Calculated properties

crystal	system	theory	remark	harmonic vibrational frequency [1/cm]
α-cristobalite SiO2(101) slab bearing 4.9 single silanols (≡Si-OH) per square nanometer of surface	band of the rock of CH3 bonded to N (mixed with the bend of OH bonded to Si; the higher in wavenumber of 2 such; one mode per cell) at the reacting site after the step O-HfCl3* + MeNH2 → O-HfCl2(NHMe)* + HCl (earlier: HfCl4 binds at O-H and loses Cl as HCl), 1.6 nm² cell	DFT-PBEsol	such values missed their lab check in r2SCAN+rVV10; another conformer than in r2SCAN+rVV10; the product may have lower forms	1088